Task: estimate the PBEsol result for MgCdSSe (R3m) (+0.75% uniaxial strain along [11-20]).
Answer: conduction-band effective mass 0.15 mₑ

Task: estimate the PBEsol result for Ga3AlIn2N6 (P31m) (+3% uniaxial strain along [1-100], other dimensions held).
Answer: conduction-band effective mass 0.12 mₑ

Q: What does PBE give for TiSiO4 (F-43m) (+3.6% shear strain between [110] and [001]) (remark: doubtful)?
A: The conduction-band effective mass is 3.84 mₑ.

Q: What does PBE give for indium gallium sulfide (InGaS3) (R-3) (remark: doubtful: the gap is so narrow that the bands may be inverted)?
A: The conduction-band effective mass is 0.06 mₑ.

Q: What does PBEsol give for Al1 B3 N4 (Pm)?
A: The conduction-band effective mass is 0.63 mₑ.

Q: What does PBEsol give for Ba1 Hf1 O6 Sr1 Ti1 (Pmm2)?
A: The conduction-band effective mass is 0.65 mₑ.

Task: estimate the r²SCAN result for sodium magnesium lanthanum antimonide (NaMg4LaSb4) (P2/m) (lattice parameters set to NaMg4LaBi4 values).
Answer: conduction-band effective mass 0.37 mₑ

Q: What does r²SCAN give for potassium niobate (KNbO3) (Pm-3m) (lattice parameters set to RbNbO3 values) (remark: doubtful)?
A: The conduction-band effective mass is 0.43 mₑ.

Task: estimate the r2SCAN+D3(BJ) result for yttrium protactinium oxide (YPaO4) (I41/amd) (+4.5% isotropic strain within the (001) plane).
Answer: conduction-band effective mass 2.44 mₑ

Q: What does r²SCAN give for PZT 50/50 (Pb2ZrTiO6) (P4mm) (uniaxial strain ∥ [100]: +1.5%) (remark: doubtful)?
A: The conduction-band effective mass is 0.90 mₑ.

Q: What does r2SCAN+rVV10 give for B-tantalum pentoxide (under 6 GPa)?
A: The conduction-band effective mass is 1.51 mₑ.

Q: What does r²SCAN give for Cd6 Mg2 S3 Se5 (Cm) (+1% isotropic strain within the (001) plane)?
A: The conduction-band effective mass is 0.15 mₑ.